[DFT (PBEsol)] GeWO5 (No. 51): density = 6.588 g/cm³, mean nearest-neighbour (NN) spacing = 1.839 angstrom, lattice parameter a = 7.391 angstrom, lattice parameter b = 3.638 angstrom, lattice constant c = 6.308 angstrom, average distance d_avg from Ge to the 7 nearest atoms = 2.247 angstrom
[DFT (PBE)] InGa2AlSb4 (No. 8): density = 5.048 g/cm³, mean nearest-neighbour (NN) spacing = 2.707 angstrom, lattice parameter a = 14.82 angstrom, lattice parameter b = 4.469 angstrom, lattice constant c = 7.751 angstrom, β (conventional cell) = 99.99 degrees
[DFT (PBE)] HfTi2NbO8 (No. 21): density = 5.360 g/cm³, mean nearest-neighbour (NN) spacing = 1.993 angstrom, lattice parameter a = 5.540 angstrom, lattice parameter b = 10.00 angstrom, lattice constant c = 5.535 angstrom, average distance d_avg from Ti to the 6 nearest atoms = 2.012 angstrom
[DFT (PBE)] InGaSc2O6 (No. 8): density = 4.679 g/cm³, mean nearest-neighbour (NN) spacing = 1.966 angstrom, lattice parameter a = 13.28 angstrom, lattice parameter b = 3.294 angstrom, lattice constant c = 6.165 angstrom, β (conventional cell) = 102.9 degrees
[DFT (PBEsol)] Ta2Cr3NbC6 (Pmmm): density = 9.458 g/cm³, mean nearest-neighbour (NN) spacing = 2.141 angstrom, lattice parameter a = 3.055 angstrom, lattice parameter b = 4.282 angstrom, lattice constant c = 9.165 angstrom, average distance d_avg from Ta to the 6 nearest atoms = 2.153 angstrom
[DFT (PBE)] Ga5AlSb3P3 (No. 8): density = 4.610 g/cm³, mean nearest-neighbour (NN) spacing = 2.466 angstrom, lattice parameter a = 21.43 angstrom, lattice parameter b = 4.140 angstrom, lattice constant c = 7.182 angstrom, β (conventional cell) = 109.5 degrees
[DFT (PBE)] CoNi2Al3 (P-3m1): density = 5.953 g/cm³, mean nearest-neighbour (NN) spacing = 2.477 angstrom, lattice parameter a = 4.073 angstrom, lattice constant c = 4.995 angstrom, average distance d_avg from Ni to the 8 nearest atoms = 2.496 angstrom, average distance d_avg from Co to the 8 nearest atoms = 2.493 angstrom
[DFT (PBE)] LaSn2Pb (P4/mmm): density = 8.373 g/cm³, mean nearest-neighbour (NN) spacing = 3.444 angstrom, lattice parameter a = 4.877 angstrom, lattice constant c = 4.865 angstrom, average distance d_avg from Sn to the 12 nearest atoms = 3.446 angstrom, average distance d_avg from Pb to the 12 nearest atoms = 3.446 angstrom
[DFT (PBEsol)] CsRbSnCl6 (F-43m): density = 3.408 g/cm³, mean nearest-neighbour (NN) spacing = 2.712 angstrom, lattice parameter a = 10.23 angstrom, average distance d_avg from Rb to the 12 nearest atoms = 3.620 angstrom, average distance d_avg from Cs to the 12 nearest atoms = 3.620 angstrom
[r2SCAN meta-GGA] Mg2Zn2SiGeS8 (C2/m): density = 3.313 g/cm³, mean nearest-neighbour (NN) spacing = 2.366 angstrom, lattice parameter a = 12.54 angstrom, lattice parameter b = 7.249 angstrom, lattice constant c = 7.227 angstrom, β (conventional cell) = 125.1 degrees
[r2SCAN meta-GGA] Sn3Si5Ge4 (P31m): density = 4.457 g/cm³, mean nearest-neighbour (NN) spacing = 2.470 angstrom, lattice parameter a = 7.071 angstrom, lattice constant c = 6.772 angstrom, average distance d_avg from Ge to the 4 nearest atoms = 2.486 angstrom, average distance d_avg from Si to the 4 nearest atoms = 2.508 angstrom
[r2SCAN meta-GGA] Ga4AsN3 (P-43m): density = 5.943 g/cm³, mean nearest-neighbour (NN) spacing = 2.054 angstrom, lattice parameter a = 4.800 angstrom, average distance d_avg from N to the 4 nearest atoms = 2.023 angstrom, average distance d_avg from As to the 4 nearest atoms = 2.270 angstrom
[DFT (PBE)] Al3Ga2P3As2 (No. 8): density = 3.511 g/cm³, mean nearest-neighbour (NN) spacing = 2.403 angstrom, lattice parameter a = 13.12 angstrom, lattice parameter b = 3.958 angstrom, lattice constant c = 9.694 angstrom, β (conventional cell) = 119.5 degrees
[DFT (PBEsol)] L10 AgPd (No. 123): density = 11.48 g/cm³, mean nearest-neighbour (NN) spacing = 2.780 angstrom, average distance d_avg from Ag to the 12 nearest atoms = 2.798 angstrom, average distance d_avg from Pd to the 12 nearest atoms = 2.798 angstrom
[DFT (PBE)] MgCd2Zn3O6 (C2): density = 5.483 g/cm³, mean nearest-neighbour (NN) spacing = 2.032 angstrom, lattice parameter a = 10.67 angstrom, lattice parameter b = 4.787 angstrom, lattice constant c = 6.759 angstrom, β (conventional cell) = 108.2 degrees
[DFT (PBEsol)] Na2BrCl (No. 123): density = 2.768 g/cm³, mean nearest-neighbour (NN) spacing = 2.891 angstrom, average distance d_avg from Cl to the 6 nearest atoms = 2.892 angstrom, average distance d_avg from Br to the 6 nearest atoms = 2.892 angstrom